TiTaNbRh (F-43m) was studied in r2SCAN meta-GGA, where its real part of the relative permittivity at 633 nm equals -9.7 and its ε″(633 nm) equals 46.
Within r2SCAN meta-GGA, Hf6PdGa2 (P-62m) is found to have a resistivity × MFP, worst axis of 46.0 ×10⁻¹⁶ Ω m².
Within r2SCAN meta-GGA, In7Ga2 (P-31m) is found to have a CIELAB lightness L* of 93, a CIELAB a* of -4, a b* of -1 and a chroma in the CIE L*a*b* colour space of 5.
Within r2SCAN meta-GGA, Ca2InSn (Fm-3m) is found to have a position of the reflectivity dip of 440 nm and a reflectivity at the dip wavelength of 42 %.
Within r2SCAN+rVV10, C13H14N6O2 (P-1) is found to have an average atomic basin volume of carbon from Bader analysis of 8.8 Å^3, an average atomic basin volume of hydrogen from Bader analysis of 6.0 Å^3, an average atomic basin volume of oxygen from Bader analysis of 15.7 Å^3 and an average atomic basin volume of nitrogen from Bader analysis of 13.7 Å^3.
Within r2SCAN meta-GGA, Ta6MnIn (Pm-3) is found to have an unscreened Drude plasma frequency ħω_p of 3.27 eV, an energy of the lowest plasmon mode of 19.92 eV, a LSPR quality factor −ε′/ε″ (λ = 633 nm) of 0.25, a solar-weighted absorptance of an optically thick sample of 36 %, a light transmittance τ_v of a 10 nm layer of 18 % and an absorptive part ε_2 of the interband dielectric function averaged from 800 to 2500 nm of 58.
Within HSE06 hybrid DFT, BaSrMgTaO6 (F-43m) is found to have a computed electronic band gap of 0.00 eV.
SrCa4Sn15 (P4/mmm) was studied in r2SCAN meta-GGA, where its Bader partial charge averaged over Sr sites equals 1.28 e, its Bader partial charge averaged over Ca sites equals 1.33 e and its Bader partial charge averaged over Sn sites equals -0.44 e.
Th2RuB10 (Pbam) was studied in r2SCAN meta-GGA, where its number of electrons in occupied 2p states per B atom equals 2.4 and its barycentre of the filled part of the B 2p band referenced to the Fermi energy equals -5.24 eV.
Within r2SCAN meta-GGA, In12Ga2Sn5 (C2/m) is found to have a ΔE_f of 0.08 eV per atom.
Within r2SCAN meta-GGA, Sc6CO2N3 (C2/m) is found to have a K_0 of 198 GPa.
Within r2SCAN+U, NaFe(PO4)F (Pbcn) is found to have a number of electrons in occupied 3d states per Fe atom of 5.6, a band center ε_3d − E_VBM of occupied Fe states of -5.81 eV, a number of electrons in occupied 3p states per P atom of 1.1, a band center ε_3p − E_VBM of occupied P states of -4.79 eV, a number of electrons in occupied 2p states per O atom of 5.1 and a band center ε_2p − E_VBM of occupied O states of -2.65 eV.
NpRu2RhB2 (Cmmm) was studied in r2SCAN meta-GGA, where its number of electrons in occupied 6d states per Np atom equals 2.4, its barycentre of the filled part of the Np 6d band referenced to the Fermi energy equals -2.79 eV, its number of electrons in occupied 5f states per Np atom equals 4.0, its barycentre of the filled part of the Np 5f band referenced to the Fermi energy equals -0.99 eV, its number of electrons in occupied 4d states per Ru atom equals 7.2 and its barycentre of the filled part of the Ru 4d band referenced to the Fermi energy equals -2.85 eV.
Within r2SCAN+U+rVV10, K2PbVCl8 (P2/m) is found to have an n-type DOS effective mass of 3.6 m_e, an effective density of states for electrons at room temperature of 1.7e+20 cm^-3, an energy of the next same-spin conduction band above the lowest conduction band of 0.03 eV, a hole effective mass of 1.8 m_e, a hole DOS effective mass of 3.5 m_e and a valence band effective density of states N_v at room temperature of 1.7e+20 cm^-3.
Within r2SCAN meta-GGA, Zr2Ti3Ni2 (C2/m) is found to have a real part of the relative permittivity at 633 nm of 0.32 and an ε″(633 nm) of 22.
MgPd3 (Pmmn) was studied in r2SCAN meta-GGA, where its interband ε_2 at 0.5 eV equals 75, its interband ε_2 at 0.75 eV equals 50, its interband ε_2 at 1 eV equals 34, its interband ε_2 at 1.25 eV equals 27, its interband ε_2 at 1.5 eV equals 25 and its interband ε_2 at 2 eV equals 20.